DFT results

Nb3MoRu2 in P4/mmm was studied in LDA, where its V/N equals 15.4 Å^3/atom.